Simulation summary

At the HSE06 on r2SCAN geometries level, a Zn atom (neighbours O at 1.92, 1.97 and 2.01 Å; nearest metal In at 2.77 Å; 5.1 Å from the defect) at an O vacancy (charge +1; the missing O was bonded to 2 In, 1 Ga and 1 Zn; nearest metals Ga at 1.9 Å, Zn at 2.4 Å, In at 2.7 Å, In at 2.8 Å and Zn at 3.4 Å) in InGaZnO4 (amorphous, low density, 4.75 g/cm³) (remark: not checked against measurements; a learned potential made the glass; the isotropic part lacks core polarization; this form is never the stable one in HSE06) shows an isotropic ⁶⁷Zn hyperfine coupling of 246 MHz, a principal ⁶⁷Zn hyperfine value (smallest in size) of 234 MHz, a principal ⁶⁷Zn hyperfine value (middle in size) of 238 MHz and a principal ⁶⁷Zn hyperfine value (largest in size) of 267 MHz.